the reaction MoO(OH)Cl2* + H* → MoOCl2* + H2O* on Si-terminated Mo5Si3(110) | harmonic transition-state theory on r²SCAN+rVV10//rev-vdW-DF2 (remark: the same calculation in rev-vdW-DF2 missed its lab check on barriers; close to its periodic image, so may depend on the cell's size; the barrier may be far too high, as the path may not begin at the reactant's lowest pose; only an estimate, as no saddle converged) | log10 of the reverse rate coefficient in s⁻¹ per surface site at 300 °C, for unit coverages of the reacting species 4.3
SiH$_2$I$_2$(a) → SiH$_2$I(a) + I(a) on Si-terminated t-MoSi$_2$(112) predosed to a coverage of 8.1 Cl atoms/nm², 1.24 nm² surface supercell | harmonic transition-state theory on rev-vdW-DF2 (remark: this method missed its lab check on clean surfaces' barriers; the surface itself rearranges; the layer rearranges into a higher form than its reference, and a lower one may exist; the layer rearranges into a lower form than its reference; the layer has a lower arrangement that the search missed; may include a further rebuilding of the surface; the barrier may be too low, as DFT didn't follow the whole path) | log10 of the reverse rate coefficient in s⁻¹ per surface site at 300 °C, for unit coverages of the reacting species 3.3
migration of the cyclo[CCHCHCHCH] ligand from Rh(cyclo[CCHCHCHCH])(cod)* onto the Rh(100) surface, leaving Rh(cod)*, cod: 1,5-cyclooctadiene | harmonic transition-state theory on optB88-vdW//rev-vdW-DF2 (remark: the same calculation in rev-vdW-DF2 missed its lab check on barriers) | log10 of the reverse rate coefficient in s⁻¹ per surface site at 300 °C, for unit coverages of the reacting species 11.5
the reaction SiH2I2* → SiHI2* + H* on Si-terminated Mo3Si(110) precovered with 8.9 Cl per nm², 1.35 nm² cell | harmonic transition-state theory on rev-vdW-DF2 (remark: this method missed its lab check on clean surfaces' barriers; the surface itself rearranges; the barrier may be too high, as the path starts above the reactants' lowest state; the layer rearranges into a higher form than its reference, and a lower one may exist) | log10 of the reverse rate coefficient in s⁻¹ per surface site at 300 °C, for unit coverages of the reacting species -1.8
scission of surface-bound CH$_2$C(CH$_2$)NC into surface-bound CH$_2$CCH$_2$ and CN on the Ni/Si termination of NiSi(111) | harmonic transition-state theory on optB88-vdW//rev-vdW-DF2 (remark: the same calculation in rev-vdW-DF2 missed its lab check on barriers) | log10 of the reverse rate coefficient in s⁻¹ per surface site at 300 °C, for unit coverages of the reacting species 2.8
SiH$_3$Cl* dissociation into SiH$_3$* and Cl* on Si-terminated CoSi$_2$(111) with 5.4 preadsorbed Co atoms per nm², 1.12 nm² surface supercell | harmonic transition-state theory on optB88-vdW//rev-vdW-DF2 (remark: the same calculation in rev-vdW-DF2 missed its lab check on clean surfaces' barriers; the barrier may be too low, as DFT didn't follow the whole path) | log10 of the reverse rate coefficient in s⁻¹ per surface site at 300 °C, for unit coverages of the reacting species 4.8 | reactive sticking coefficient at 300 °C (log10) 0.0
the reaction SiCl3I* → SiCl3* + I* on Si/Ti-terminated C54-TiSi2(131) (axes a < b < c) | harmonic transition-state theory on rev-vdW-DF2 (remark: this method missed its lab check on barriers; it probably has a faster way to split) | log10 of the reverse rate coefficient in s⁻¹ per surface site at 300 °C, for unit coverages of the reacting species -0.2 | reactive sticking coefficient at 300 °C (log10) 0.0
the reaction SiHCl3* → SiHCl2* + Cl* on Si-terminated IrSi(011) (axes b < a < c) precovered with 7.6 Si per nm², 1.57 nm² cell | harmonic transition-state theory on rev-vdW-DF2 (remark: this method missed its lab check on clean surfaces' barriers; the surface itself rearranges; a pose with a barely broken bond is lower; an adsorbed state may be short-lived; the saddle is mainly another motion than the bond's breaking) | log10 of the reverse rate coefficient in s⁻¹ per surface site at 300 °C, for unit coverages of the reacting species 0.7